First-principles data

Within r2SCAN with a full core hole, an O atom (neighbours Ga at 1.80 Å (which has 4 O), Zn at 1.88 Å (4 O), In at 2.17 Å (6 O)) in amorphous InGaZnO_x (In/Ga/Zn molar ratio 2/1/1) (defect-free, melt-quenched sample 3, broadened by 1 eV, energy scale aligned to the experimental peak of ZnO) (remark: such values missed their lab check; a learned potential made the glass) is found to have an onset of the O K-edge absorption (where the cross-section reaches 0.25 Mb) of 531.84 eV, a centroid of the O K-edge absorption (over 528 to 548 eV) of 538.82 eV, a peak energy of the O K-edge absorption (1st of 3 peaks) of 533.3 eV, a peak energy of the O K-edge absorption (2nd of 3 peaks) of 535.7 eV and a peak energy of the O K-edge absorption (3rd of 3 peaks) of 537.4 eV.
the gas-phase dissociative electron attachment e⁻ + HfCpCl2 → HfCl2 + Cp⁻ was studied in PBE0-D3(BJ)//ωB97X-D3(BJ) (remark: not checked against measurements), where its thermochemical threshold energy at 0 K equals 2.95 eV.
An O atom (neighbours Zn at 1.87 Å (which has 4 O), Ga at 1.90 Å (5 O), In at 2.12 Å (6 O)) in a-InGaZnO4 (cooling rate 3 K/ps) (defect-free, melt-quenched sample 3, broadened by 1 eV, energy scale aligned to the experimental peak of ZnO) was studied in r2SCAN with a full core hole (remark: such values missed their lab check; a learned potential made the glass), where its onset of the O K-edge absorption (where the cross-section reaches 0.25 Mb) equals 531.80 eV, its centroid of the O K-edge absorption (over 528 to 548 eV) equals 538.77 eV, its peak energy of the O K-edge absorption (1st of 3 peaks) equals 533.7 eV, its peak energy of the O K-edge absorption (2nd of 3 peaks) equals 537.3 eV and its peak energy of the O K-edge absorption (3rd of 3 peaks) equals 546.8 eV.
Within transition-state theory on r2SCAN+rVV10, trimethoxy(phenyl)silane adsorbed on non-crystalline SiO2 with 4.1 surface OH groups per square nanometer (in-plane cell area 1.45 nm²) (remark: not checked against measurements; one patch of a glass that a learned potential made; the slab has a lower form) is found to have a Arrhenius activation energy of molecular desorption (250 °C) of 1.35 eV, a log10 of the prefactor of molecular desorption in s⁻¹ (250 °C) of 20.0, a log10 of the rate constant of molecular desorption in s⁻¹ (150 °C) of 3.9, a log10 of the rate constant of molecular desorption in s⁻¹ (250 °C) of 7.0, a log10 of the rate constant of molecular desorption in s⁻¹ (350 °C) of 9.1 and a log10 of the rate constant of molecular desorption in s⁻¹ (450 °C) of 10.6.
Within LAK with a full core hole on r2SCAN geometries, an O atom (neighbours In at 2.11 Å (which has 5 O), In at 2.14 Å (6 O), In at 2.18 Å (6 O), In at 2.31 Å (4 O); 2.59 Å from the defect) at an O vacancy (charge 0; the missing O was bonded to 4 In; nearest metals In at 1.9 Å, In at 2.0 Å, In at 2.6 Å, In at 2.6 Å and In at 3.6 Å) in amorphous In-Ga-Zn oxide (In:Ga:Zn = 3:1:1) (1 eV broadening, energy scale calibrated to ZnO's measured peak) (remark: not checked against measurements; a learned potential made the glass) is found to have a peak cross-section of the O K-edge absorption (1st of 3 peaks) of 1.05 Mb, a peak cross-section of the O K-edge absorption (2nd of 3 peaks) of 0.63 Mb and a peak cross-section of the O K-edge absorption (3rd of 3 peaks) of 0.67 Mb.
Within ωB97X-D3(BJ), the oxidative addition RhCl(CO)(g) + NH3(g) → RhH(NH2)Cl(CO)(g) is found to have a reaction entropy at 298 K and 1 bar of -140.8 J/(mol K) and a zero-point contribution to the reaction enthalpy of 2.9 kJ/mol.
Within r2SCAN with HSE06 band edges, the As interstitial (As_i) in sinoite (Si2ON2) (remark: a lower state may be missing; a further charge may be stable) is found to have a highest stable charge of 3 e and a lowest stable charge of -3 e.
Within transition-state theory on r2SCAN+rVV10, the reaction [Cl]* + Hf(NMe2)4 → NMe2* + [Cl]Hf(NMe2)3 (Hf(NMe2)4 = tetrakis(dimethylamido)hafnium) at a full inhibitor layer of chlorotrimethylsilane (bound by SiMe3Cl → SiC3H9* + Cl*; 2.0 per nm²) on clean tungsten (110) surface (1.48 nm² supercell, gas pressure 10 Pa) (remark: not checked against measurements; from a constrained structure, not a true saddle; with estimated vibrations) is found to have a log10 of the net rate per site in s⁻¹, ignoring competing reactions (150 °C) of -10.1, a log10 of the net rate per site in s⁻¹, ignoring competing reactions (250 °C) of -9.4 and a log10 of the net rate per site in s⁻¹, ignoring competing reactions (350 °C) of -9.0.
The reaction SiH4(g) → SiH3* + H* (dissociative adsorption) at the two atoms of one dimer (bare Ge and bare Ge) on bare Si(001)-2×1 surface (in-plane supercell area 2.36 nm²) was studied in RPBE//r2SCAN+rVV10 (remark: r2SCAN+rVV10 missed its lab check on barriers), where its activation barrier (from the adsorbed state) equals 0.51 eV, its transition-state energy (relative to the separated reactants) equals 0.69 eV, its reverse barrier equals 1.63 eV and its overall barrier (largest rise from any state to a later one) equals 0.69 eV.
an added hydrogen atom in amorphous Ti60Ni40 (in one cell, at the highest saddle of the easiest endless path, with nearby atoms Ni 1.62, Ti 1.91, Ti 1.95, Ti 2.05 Å away, without zero-point energy) was studied in RPBE on rescaled r2SCAN geometries (remark: the same calculation in r2SCAN missed its lab check on diffusion barriers; for H in metallic glasses such barriers are mostly above the measured ones; a learned potential made the glass), where its activation energy of permeation (per atom, from H2 gas) equals -0.06 eV and its activation energy of diffusion equals 0.55 eV.
the gas-phase dissociative ionization e⁻ + HfCl3(NSi2H6) → HfCl3⁺ + NSi2H6 + 2 e⁻ was studied in ωB97M-V//ωB97X-D3(BJ) (remark: not checked against measurements), where its thermochemical threshold energy at 0 K equals 12.79 eV.
gaseous WF5(SH)⁻ (doublet, anion of: pentafluoro(sulfanyl)tungsten) was studied in ωB97X-D3(BJ), where its highest Hirshfeld spin population on one F atom equals 0.07 and its Hirshfeld spin population on the sulfanyl ligand equals 0.04.
Within r2SCAN + one-dimensional multiphonon theory with HSE06 coupling, interstitial Zr in diamond cubic Si in Fd-3m (net spin 3 μB at charge +1 and 2 μB at charge 0) (remark: the spin is unsure; other routes probably dominate; such values missed their lab check badly, and real capture can be far faster) is found to have a direct multiphonon capture cross-section at 300 K (hole capture at charge 0) of 1e-24 cm².
Within r2SCAN+rVV10 on rescaled rev-vdW-DF2 geometries, Ge in place of one Pt atom in the top plane of the Pt(111) surface (remark: the same calculation in rev-vdW-DF2 missed its lab check on pure metals) is found to have a substitution energy (Ge taken from solid Ge, Pt returned to solid Pt) of -1.41 eV and a segregation energy (from the like site 4.6 Å deep, negative if this site is favored) of -0.49 eV.
Within PBEsol + defect scattering theory, a substitutional Co impurity at the Al site (Co_Al) in Ni2Al3 in P-3m1 (Al site, Wyckoff position 2d) (remark: not checked against measurements; may not be converged with the cell's size; the functionals differ widely) is found to have a residual resistivity in the dilute limit (averaged over directions) of 36.2 μΩ cm per at.%.
Within LAK on r2SCAN geometries, an O atom (neighbours Ga at 1.85 Å (which has 4 O), Zn at 2.02 Å (4 O), Zn at 2.05 Å (4 O), Zn at 2.15 Å (5 O); 2.3 Å from the defect) at interstitial H (charge 0; as H on metal; nearest metals Zn at 1.8 Å, Zn at 1.9 Å, Ga at 2.5 Å, Ga at 3.2 Å and Zn at 3.5 Å) in amorphous Ga-Zn mixed oxide with a molar Ga-to-Zn ratio of 1:1 (remark: a learned potential made the glass; the structure isn't a minimum in HSE06; this form is never the stable one in HSE06) is found to have an isotropic ¹⁷O hyperfine coupling of -57.0 MHz, a principal ¹⁷O hyperfine value (smallest in size) of -28.0 MHz, a principal ¹⁷O hyperfine value (middle in size) of -28.0 MHz and a principal ¹⁷O hyperfine value (largest in size) of -115 MHz.
The Ru interstitial (Ru_i) in alpha-Al2O3 in R-3c (overall spin moment 1 μB when the defect charge is +3, 0 μB when it is +2, metastable arrangement when it is +2) was studied in HISS (remark: from an extrapolated curve; such barriers missed their lab check, and real ones can be far lower), where its classical capture barrier from the configuration-coordinate curves (hole capture at charge +2) equals 0.72 eV.
Within r2SCAN ΔSCF on r2SCAN+rVV10 geometries, an F atom (bonded to 2 Zr of the surface) of reacted F2 (split into 2 × F (on Zr)) on pristine monoclinic ZrO2(-111) (surface coverage 0.75 nm⁻²) (remark: its lab check passed, but had no case like this; other products may be lower) is found to have a core-level F 1s binding energy (from the vacuum level of the adsorbate-free surface, calibrated to one measured line) of 689.71 eV.
the gas-phase dissociative ionization e⁻ + Ru(chd)(CO) → Ru(chd) + CO⁺ + 2 e⁻ (chd: 1,3-cyclohexadiene) was studied in r2SCAN-D4//ωB97X-D3(BJ) (remark: not checked against measurements), where its thermochemical threshold energy at 0 K equals 16.52 eV.
Sc–O bond cleavage in Sc(OH)2(H2O)-OSc(OH)2(H2O) (a cluster model of Sc2O3) by HF2⁻ in aqueous solution (3 additional explicit water molecules, 1 M etchant, pathway in which the metal first binds the incoming group) was studied in ωB97M-V/SMD//B3LYP-D4 (remark: this method missed its lab check; the change with temperature is unreliable; the metal has fewer neighbors than in many solids, so may react far more easily than its film; the metal may hold too few waters; ωB97M-V's barriers on metals are below measured ones; forms with a further bridge, which can be much lower, were left out), where its Gibbs energy barrier at 80 °C (largest rise from the reactants or any minimum reached first) equals 55.6 kJ/mol and its log10 of the Eyring rate per bond in s⁻¹ (80 °C, 1 mol/L of etchant) equals 4.6.
An O atom (bonded to 4 Zn; 3.54 Å from the defect) at an O vacancy holding one H (charge +1; as H on metal; the missing O was bonded to 1 In and 3 Zn; nearest metals In at 1.9 Å, Zn at 2.0 Å, Zn at 2.0 Å, Zn at 2.3 Å and Zn at 3.4 Å) in amorphous In-Zn mixed oxide with a molar In-to-Zn ratio of 1:3 was studied in LAK on r2SCAN geometries (remark: such values missed their lab check; a learned potential made the glass; includes a lasting rearrangement of the glass; the sign means little, as η is near 1), where its quadrupole coupling C_Q of ¹⁷O equals 3.26 MHz.
Within r2SCAN on r2SCAN+rVV10 geometries, a Si atom (bonded to O and 3 C) of intact adsorbed SiMe3(OEt) on adsorbate-free Ru(0001) (surface coverage 0.99 nm⁻²) (remark: at best metastable, as a reacted form is lower; the hole is probably overscreened in this small cell) is found to have a Bader charge of Si (with the core hole, counting its charge) of 2.20 e and an adsorbate's gain of Bader electrons with the core hole (which overstates the charge transfer) of 0.39.
A substitutional Zn impurity at the Ga site (Zn_Ga) in wurtzite GaN (total spin moment of 1 μB in the 0 charge state and 0 μB in the -1 charge state) was studied in HSE06 (remark: from an extrapolated curve; such values missed their lab check), where its relaxation energy (charge 0, from the geometry of charge -1) equals 0.30 eV and its Huang Rhys factor (charge 0, from the geometry of charge -1) equals 7.8.
A Ga atom (neighbours O at 1.83, 1.85 and 1.85 Å; H at 1.68 Å; nearest metal In at 3.04 Å; 1.68 Å from the defect) at an O vacancy holding one H (charge +1; as H on metal; the missing O was bonded to 1 In, 1 Ga and 2 Zn; nearest metals Ga at 1.8 Å, Zn at 2.0 Å, Zn at 2.4 Å, In at 2.6 Å and Zn at 3.5 Å) in amorphous InGaZnO_x (In/Ga/Zn molar ratio 2/1/3) was studied in r2SCAN (remark: not checked against measurements; a learned potential made the glass; without the cell's charged background, about 0.2 eV higher per unit of positive charge; with the core hole its sign may differ), where its initial-state Ga 1s binding-energy shift (relative to its element's mean in the defect-free film) equals 0.52 eV and its initial-state Ga 1s binding-energy shift (relative to the same atom without the defect) equals 0.44 eV.